DFT results

At the r²SCAN0 level, Ca7GeTe8F48 (R3m) shows a volume of 18.4 Å^3/atom. According to r²SCAN, the mercury zinc beryllium telluride HgZn₂BeTe₄ (No. 121) has a volume of 28.4 Å^3/atom.